DFT results

r2SCAN+rVV10 gives Mg3 P16 Te3 (Pmn2_1) a magnetization M of 0.00 μB/atom.
r2SCAN+rVV10 predicts that In2AsP (P-4m2) has a bulk modulus B of 65 GPa.